Computed values

crystal	symmetry	system	method	remark	result
Ca6O12Pd3Rh	P-1, #2	(10-1) slab	DFT-r2SCAN	-	γ_surf 0.91 J/m^2
Ta2TcW	Fm-3m, #225	-	DFT-r2SCAN	-	B_0 266 GPa
Na3Se7Zr4	R3, #146	(10-11) slab	DFT-r2SCAN	perhaps lowered by a distortion	γ_surf 0.36 J/m^2
HfMoO7Ti	Cmcm, #63	gap: HSE06, wavelength: 589, thickness: 500	DFT-r2SCAN	-	calculated Kane energy at the minimum direct band gap 0.01 eV
molybdic oxide	P21, #4	wavelength: 355, thickness: 2000, diameter: 50, bias: 3, gap: HSE06, bands: semilocal	a photodiode's simulation (drift-diffusion, with HSE06's gap and AMSET on r2SCAN's bands)	-	quantum efficiency η at λ = 355 nm 100 %
Cu7S3Cl4	P3m1	-	DFT-r2SCAN	-	V/N 18.8 Å3/atom
Be3Ru	I4/mmm, #139	(110) slab	DFT-r2SCAN	-	work function φ 4.98 eV
W2MoTc	Fm-3m	(211) surface	DFT-PBEsol	-	γ_surf 3.39 J/m^2
HfTi4N5	I4/m	(310) surface	DFT-r2SCAN	-	work function φ 2.57 eV
AsIrTe	P213, #198	-	r2SCAN+rVV10	-	V/N 19.7 Å3/atom
Re8BC	P-6m2	-	DFT-r2SCAN	-	net magnetization 0.00 Bohr magnetons per atom
O6Sn2Th	C2/m, #12	(110) slab	DFT-r2SCAN	-	γ_surf 1.04 J/m^2
AsCdHgP3	C2, #5	-	r2SCAN+rVV10	-	net magnetization 0.00 Bohr magnetons per atom
Bi2O6SeTh2	Pnnm, #58	-	DFT-HSE06	-	calculated band-gap energy 1.24 eV
BePt5Rh2SiTi	I4mm, #107	(114) slab	DFT-r2SCAN	-	γ_surf 2.11 J/m^2
BH2NO	P1, #1	-	DFT-r2SCAN	-	V/N 8.0 Å3/atom